DFT results

1. BaCuZn2 (space group R-3m), neutral C_i center, 32-atom supercell, referenced to the pure elements: r²SCAN formation energy 1.83 eV
2. Zr2TiC2 (space group C2/m), neutral V_Zr center (5-fold site), 30-atom supercell, referenced to the pure elements: r2SCAN+SOC (remark: doubtful: it includes the strain energy of another functional's geometry) formation energy 7.11 eV
3. Mn2Ni3Ge (space group R-3m), neutral O_i center, 24-atom supercell, referenced to the pure elements: r2SCAN+rVV10 (remark: doubtful: it includes the strain energy of another functional's geometry) formation energy -1.00 eV
4. ScInN2 (space group P1), neutral Sc interstitial, 24-atom cell, from the pure elements: optB88-vdW (remark: doubtful: it includes the strain energy of another functional's geometry) formation energy 1.64 eV